{"compound": "Nb6FeGa2", "space_group": "P-62m, No. 189", "method": "r2SCAN", "mean spins by Hirshfeld partitioning (Fe) [μB]": 0.85}
{"compound": "LiCl(110) (rock salt type)–Sn(100) interface", "method": "r²SCAN+rVV10", "interlayer distance at the interface [Å]": 3.16}
{"compound": "Cm B4C(010) on Pnnm CaBr2(010)", "method": "r²SCAN+rVV10 with HSE06 band edges", "valence-band edge of B4C above that of CaBr2 [eV]": 1.72, "conduction-band edge of B4C above that of CaBr2 [eV]": -0.38}
{"compound": "WCo3", "space_group": "P-6m2, No. 187", "method": "r2SCAN", "remark": "has imaginary modes", "most imaginary phonon frequency [cm-1]": -48, "maximum phonon frequency [cm-1]": 269}
{"compound": "Zn4MnTe4Se", "space_group": "I-4, No. 82", "method": "r²SCAN+rVV10", "√⟨u_c²⟩ of Se at 298 K [Å]": 0.103, "root mean square atomic displacement (Se, ⊥ c, 298 K) [Å]": 0.103}
{"compound": "OII-HfO2", "system": "Hf-site Ta, under the most favorable growth conditions for the defect", "method": "r²SCAN with HSE06 band edges", "remark": "further charges may be stable", "formation energy at the VBM for charge state +1 [eV]": -3.09, "formation energy at the VBM for charge state 0 [eV]": 1.14, "formation energy at the VBM for charge state -1 [eV]": 6.18}
{"compound": "GaN/In0.125Al0.375Ga0.5N heterostructure (substrate: GaN(0001))", "method": "HSE06+SOC", "remark": "this method failed a lab check: barrier for holes", "valence-band edge of GaN above that of In0.125Al0.375Ga0.5N [eV]": 0.175}
{"compound": "Nb0.6Hf0.4O1.4N0.6 on top of GaN", "method": "r2SCAN", "remark": "a learned potential made the glass", "dielectric film density [g/cm^3]": 6.370, "high-frequency dielectric constant of the insulator": 5.544}
{"compound": "CrTiSbO6", "space_group": "P42nm, No. 102", "method": "r²SCAN+SOC", "magnetic anisotropy energy density [MJ/m³]": -0.059}
{"compound": "rhombohedral perovskite LaAlO3", "system": "Sr–N complex (Sr_La–N_O)", "method": "PBE0", "triple donor level (+3/+2) above E_v [eV]": 1.06, "double acceptor level (-1/-2) above E_v [eV]": 2.57}
{"compound": "Y4Hf3O12", "space_group": "P-1", "system": "Al on Hf's site, site 2i at 0.49 0.99 0.75, in the growth that favours it most", "method": "r²SCAN with HSE06 band edges", "remark": "further charges may be stable", "formation energy at the VBM for charge state 0 [eV]": 2.43, "formation energy at the VBM for charge state -1 [eV]": 3.75}
{"compound": "m-ZrO2", "system": "Sr–Cl complex (Sr_Zr–Cl_O)", "method": "HSE06", "remark": "Cl_O–Sr_Zr(+1) is lower with its parts further apart; Cl_O–Sr_Zr(+2) is lower with its parts further apart", "metastable double donor level (+2/+1) above E_v [eV]": 0.51, "metastable double donor level (+2/+1) below E_c [eV]": 4.78}
{"compound": "Al0.6Sr0.4O1.3 on top of GaN", "method": "r2SCAN", "remark": "a learned potential made the glass", "dielectric film density [g/cm^3]": 3.455, "high-frequency dielectric constant of the insulator": 2.726}
{"compound": "Y3Rh9Sn3Si2", "space_group": "P-62m", "system": "holes", "method": "r²SCAN+SOC", "remark": "The undoped crystal's own electrons and holes change the coefficient by 10 μV/K or more up to 10²¹ per cm³ at 300 K, up to 10²¹ at 600 K and up to 10²¹ at 900 K, and the second set's often at heavier doping and lower temperature too. Those values, of which some even have their sign reversed, hang on the overlap, and on giving electrons and holes the same relaxation time. HSE06 gives these bands no gap", "Seebeck coefficient S at T = 900 K and doping concentration 1e+21 cm⁻³ [μV K⁻¹]": 7}
{"compound": "Hf4Ir3Cu", "space_group": "I4/mmm", "method": "r2SCAN", "asymmetry parameter of the electric field gradient at Hf": 0.23}
{"compound": "Sc2(CN2)3", "space_group": "R-3c", "system": "at 300 K", "method": "r2SCAN", "percent of heat-carrying phonon scattering due to four-phonon processes": 7, "percentage of lattice thermal conductivity from wave-like tunnelling": 5}
{"compound": "Pd4Au4Bi", "space_group": "I4/mmm, No. 139", "system": "Mössbauer hyperfine parameters of 197Au", "method": "r2SCAN", "Mössbauer quadrupole splitting of gold [mm/s]": 0.95, "EFG tensor eigenvalue V_zz for Au [×10²¹ V/m²]": 8.92, "asymmetry parameter of the electric field gradient at Au": 0.13}
{"compound": "10H-ZnS", "space_group": "P63mc, No. 186", "system": "electrons as charge carriers", "method": "HSE06+SOC", "maximum power factor per unit relaxation time (PF/τ) at 600 K [×10¹⁰ W/(m K² s)]": 4.8, "maximum power factor per unit relaxation time (PF/τ) at 900 K [×10¹⁰ W/(m K² s)]": 8.7}
{"compound": "SnS(100) [Pnma] deposited on Al4C3(0001) [R-3m]", "method": "r²SCAN+rVV10 with HSE06 band edges", "remark": "this method missed its lab check", "valence-band edge of SnS above that of Al4C3 [eV]": -0.04}
{"compound": "Mn(SO2)2(AsF6)2", "space_group": "Fdd2, No. 43", "method": "r²SCAN+SOC", "magnetic anisotropy energy density [MJ/m³]": 0.0049}
{"compound": "Sc2S3", "space_group": "C2/c, No. 15", "method": "r²SCAN+SOC", "undoped electrical conductivity over relaxation time along the best-conducting direction at 600 K [×10¹⁸ per Ω m s]": 1.6e-05, "lowest principal conductivity over scattering time at 600 K without doping [×10¹⁸ per Ω m s]": 8e-06}
{"compound": "La2PtGa5", "space_group": "Cmcm", "method": "r2SCAN", "EFG tensor eigenvalue V_zz for Pt [×10²¹ V/m²]": 40.1, "asymmetry parameter of the electric field gradient at Pt": 0.38}
{"compound": "diamond-cubic Ge", "space_group": "Fd-3m, No. 227", "system": "Cr substitutional", "method": "HSE06", "remark": "further charges may be stable", "no-phonon line energy for electron trapping by the defect in charge state 0 [eV]": 0.50, "relaxation energy for electron capture in charge state 0 [eV]": 0.13, "average phonon energy ⟨ħω⟩ for electron trapping at a defect of charge 0 [meV]": 20, "free-to-bound emission peak (radiative electron capture, initial q = 0) [eV]": 0.37, "free-to-bound emission linewidth at room temperature (electron capture in charge state 0) [eV]": 0.20}
{"compound": "Cu2Al2Te3S", "space_group": "C2, No. 5", "system": "Te vacancy defect, site at 0 0.73 0, multiplicity 2, Wyckoff letter a", "method": "DD-RSH-CAM", "remark": "further charges may be stable", "transition level (+2/0) above E_v [eV]": 0.55, "transition level (+2/0) below E_c [eV]": 1.91}